Simulation summary

Crystal	Symmetry	Theory	Result
BaPdAlSi2	I-4m2	r2SCAN	silicon electric field gradient (V_zz) 2.80 ×10²¹ V/m²; Si-site field-gradient asymmetry parameter 0.01
La10Sn3P3	P-62m	r2SCAN	volume 30.9 Å3/atom
orthorhombic La2CoO4	-	r2SCAN+U	absolute value of eQV_zz/h at the cobalt nucleus 107 MHz; position of the highest-frequency peak in the cobalt NQR spectrum 22.8 MHz
Pd7Cu4Ga	P-3m1	r2SCAN	mean atoms-in-molecules (AIM) charge on Pd -0.24 e; mean atoms-in-molecules (AIM) charge on Cu 0.25 e; mean atoms-in-molecules (AIM) charge on Ga 0.71 e
ScCrRu4Ga2	P4/mmm	r2SCAN	interband ε_2 averaged over 800–2500 nm 34
RbBiIF3	C2/m	r2SCAN	volume 24.3 Å3/atom
K2HgF4	Fdd2	r2SCAN	DOS effective mass m_d* of the conduction band 0.68 mₑ; electron effective density of states (Nc) at 300 K 1.4e+19 cm⁻³; E_CB2 − E_CB1 1.98 eV; hole mass 5.5 mₑ; effective hole mass for density of states calculations 19 mₑ; N_V (300 K) 2.1e+21 cm⁻³
BaNi2Ga2	P21/c	r2SCAN	Drude plasma energy ħΩ_p 2.16 eV; v_F,rms 2.62 ×10⁵ m/s; ρλ 30.1 ×10⁻¹⁶ Ω m²; minimum plasma frequency 1.70 eV; maximum Drude plasma frequency 2.55 eV; ρλ product along the best axis 23.6 ×10⁻¹⁶ Ω m²